With r²SCAN, we obtain for LaSn (Cmcm) a r2SCAN electron-phonon resistivity at 300 K in the lowest-resistivity direction of 31.80 μΩ-cm, a r2SCAN electrical resistivity anisotropy ratio (max/min) of 5.82, a phonon contribution to the electrical resistivity at 77 K (Ziman formula) of 12.37 μΩ-cm, a r2SCAN phonon-limited TCR at 300 K of 0.35 % per K, a Drude momentum relaxation time at T = 300 K calculated with r²SCAN of 9.6 fs and a Drude plasma frequency calculated with r2SCAN of 2.89 eV. With r²SCAN, we obtain for TiCuGaSi (Pmmm) a r2SCAN electron-phonon resistivity at 300 K in the lowest-resistivity direction of 8.64 μΩ-cm, a r2SCAN electrical resistivity anisotropy ratio (max/min) of 1.69, a phonon contribution to the electrical resistivity at 77 K (Ziman formula) of 1.31 μΩ-cm, a r2SCAN phonon-limited TCR at 300 K of 0.38 % per K, a Drude momentum relaxation time at T = 300 K calculated with r²SCAN of 15.2 fs and a Drude plasma frequency calculated with r2SCAN of 5.47 eV. Calculations on Zr₃SiC₂ (P6₃/mmc) with r²SCAN yield a r2SCAN electron-phonon resistivity at 300 K in the lowest-resistivity direction of 30.24 μΩ-cm, a r2SCAN electrical resistivity anisotropy ratio (max/min) of 1.18, a r2SCAN electron-phonon resistivity at 77 K in the Ziman approximation of 5.36 μΩ-cm, a temperature coefficient of resistivity (TCR) due to electron-phonon scattering at 300 K of 0.38 % per K, a Drude momentum relaxation time at T = 300 K calculated with r²SCAN of 7.4 fs and a Drude plasma frequency calculated with r2SCAN of 4.55 eV. Calculations on Li₂Pt₂B (Pbam) with r²SCAN yield a r2SCAN electron-phonon resistivity at 300 K in the lowest-resistivity direction of 11.48 μΩ-cm, a r2SCAN electrical resistivity anisotropy ratio (max/min) of 1.21, a r2SCAN electron-phonon resistivity at 77 K in the Ziman approximation of 1.59 μΩ-cm, a temperature coefficient of resistivity (TCR) due to electron-phonon scattering at 300 K of 0.407 % per K, a Drude momentum relaxation time at T = 300 K calculated with r²SCAN of 19.5 fs and a Drude plasma frequency calculated with r2SCAN of 4.43 eV. Calculations on LuMgInGa (Pmmm) with r²SCAN yield a r2SCAN electron-phonon resistivity at 300 K in the lowest-resistivity direction of 9.42 μΩ-cm, a r2SCAN electrical resistivity anisotropy ratio (max/min) of 1.14, a r2SCAN electron-phonon resistivity at 77 K in the Ziman approximation of 1.94 μΩ-cm, a r2SCAN phonon-limited TCR at 300 K of 0.35 % per K, a Drude momentum relaxation time at T = 300 K calculated with r²SCAN of 15.3 fs and a Drude plasma frequency calculated with r2SCAN of 5.61 eV. With r²SCAN, we obtain for LuBe₅ (P6/mmm) a r2SCAN electron-phonon resistivity at 300 K in the lowest-resistivity direction of 9.06 μΩ-cm, a r2SCAN electrical resistivity anisotropy ratio (max/min) of 1.34, a r2SCAN electron-phonon resistivity at 77 K in the Ziman approximation of 1.00 μΩ-cm, a r2SCAN phonon-limited TCR at 300 K of 0.48 % per K, a τ_Drude(300 K) of 14.6 fs and a Drude plasma frequency calculated with r2SCAN of 5.53 eV. Calculations on B2 LiPd with r²SCAN yield a r2SCAN electron-phonon resistivity at 300 K in the lowest-resistivity direction of 2.71 μΩ-cm, a r2SCAN electrical resistivity anisotropy ratio (max/min) of 1, a phonon contribution to the electrical resistivity at 77 K (Ziman formula) of 0.46 μΩ-cm, a r2SCAN phonon-limited TCR at 300 K of 0.38 % per K, a Drude momentum relaxation time at T = 300 K calculated with r²SCAN of 35.2 fs and a Drude plasma frequency calculated with r2SCAN of 7.17 eV.